First-principles data

TiAl6 (space group C2/m), neutral Al-site vacancy (next to 12 Al), Ti-rich limit, 56-atom supercell
functional: r2SCAN meta-GGA
ΔE_f: 0.70 eV

Ta3NbRu4 (space group P4/mmm)
functional: GGA-PBEsol
C33: 355.0 GPa
C44: 77.01 GPa
Poisson's ratio ν_H in the Hill approximation: 0.353

L12 TaRh3(1 1 1), 13.3 Å thick film
functional: vdW-DF3-opt1
E_vac − E_F: 5.20 eV

In2VO5(0 1 0) (space group Cmcm), 10.7 Å thick film
functional: GGA-PBEsol
total magnetic moment per atom: 0.07 μB per atom

BaCaNi (space group P21/m)
functional: GGA-PBEsol
incompressibility: 18 GPa

Pd3Te2 (space group R32), neutral Pd antisite on the Te site, Pd-rich limit, 35-atom supercell
functional: r2SCAN meta-GGA
ΔE_f: 1.74 eV

Pb4SSe2Te(11-20) (space group R3m), 4.3 Å thick film
functional: HSE06 hybrid DFT
surface energy γ: 0.17 J m⁻²

8H-zinc sulfide (space group P63mc), I incorporated on the S sublattice (site 4 of 4), 3.12% I doping
functional: GGA-PBEsol
remark: doubtful: the moment doesn't fit the electron count, so bands are partly filled on this k-mesh
theoretical largest energy gap near the Fermi level: 1.639 eV
theoretical gap between the highest occupied and lowest unoccupied levels: 0.000 eV
observed: undoped ZnS (8H, P63mc): band gap = 3.83 eV

HfZr2S6 (space group P-3m1), (11-20) surface, 9.4 Å film
functional: GGA-PBEsol
E_vac − E_CBM: 5.06 eV

TiIrCuAl6 (space group P4mm), neutral Ti antisite on the Ir site, vs. pure elements, 36 atoms/cell
functional: rSCAN
remark: doubtful: it includes the strain energy of another functional's geometry
ΔE_f: 3.23 eV

PtAu4Ag (space group Cmc21)
functional: optPBE-vdW
D(E) averaged from about 0.4 eV below to about 0.4 eV above E_F: 0.349 states/eV per atom

Y3AlC3 (space group Pmma), Ga incorporated on the Al sublattice, 1 out of 4
functional: SOGGA
D(E) averaged from about 0.4 eV below to about 0.4 eV above E_F: 0.317 states/eV per atom

TiV3C2As2 (space group Cm)
functional: r2SCAN meta-GGA
density: 6.422 g cm⁻³
average distance from each atom to its closest neighbor: 2.196 Å
mean separation ⟨d⟩ between arsenic and its 6 closest neighbors: 2.549 Å

MnCo4 (space group P-1)
functional: GGA-PBEsol
cell length a: 2.423 Å
cell parameter along the b axis: 3.936 Å
c-axis lattice parameter: 6.043 Å
density: 8.963 g cm⁻³
average distance from each atom to its closest neighbor: 2.382 Å
mean separation ⟨d⟩ between cobalt and its 8 closest neighbors: 2.412 Å

HfWSi (space group Pnma), Au incorporated on the Hf sublattice, 1 out of 8
functional: DFT-LDA
D(E) averaged from about 0.4 eV below to about 0.4 eV above E_F: 0.374 states/eV per atom

PbBiO2F (space group P21/m)
functional: HSE06 hybrid DFT
theoretical largest energy gap near the Fermi level: 3.232 eV
theoretical gap between the highest occupied and lowest unoccupied levels: 3.232 eV

CaTaIr (space group P4/nmm), (100) surface, 11.1 Å film
functional: GGA-PBEsol
D(E) averaged from about 0.2 eV below to about 0.2 eV above E_F: 0.941 states/eV per atom

NbW4S8Se2 (space group Cm), neutral W antisite on the Se site (site 1 of 2), 30 atoms/cell
functional: optB88-vdW
remark: doubtful: the average over energy may be far from the value at the Fermi level itself, and can even change the other way
D(E) averaged from about 0.4 eV below to about 0.4 eV above E_F: 0.258 states/eV per atom

Sc4PdAg3(1 1 0) (space group P4/mmm), 11.8 Å thick film
functional: HSE06 hybrid DFT
theoretical band gap E_g: 0.00 eV

Sc4C2F(11-20) (space group R-3m), 6.6 Å thick film
functional: GGA-PBEsol
average distance from each atom to its closest neighbor: 2.136 Å
slab thickness between the outermost nuclei: 4.787 Å
minimum interatomic distance: 2.082 Å

Nb6InS8 (space group P3)
functional: r2SCAN meta-GGA
cell length a: 9.711 Å
c-axis lattice parameter: 3.368 Å

Zr3O (space group R-3c), Na incorporated on the Zr sublattice, 1 out of 24
functional: r2SCAN meta-GGA
D(E) averaged from about 0.4 eV below to about 0.4 eV above E_F: 0.599 states/eV per atom

K2TeBr4I2 (space group C2/m)
functional: GAM
electron effective mass: 0.67 m0

In4Ga2P5As (space group Cm), S incorporated on the P sublattice (site 2 of 5), 1 out of 15
functional: HSE06 hybrid DFT
theoretical largest energy gap near the Fermi level: 1.246 eV
theoretical gap between the highest occupied and lowest unoccupied levels: 0.000 eV